Computed values

Formula	Symmetry	Functional	Remark	Result
La2LuZr3Ga4	C222	OFR2	-	N(E) within ~0.4 eV of E_F 1.049 states/eV per atom
WAlO4	P21/c	SCAN	doubtful: it includes the strain energy of another functional's geometry	total energy with respect to the C2/m structure 150.8 meV/atom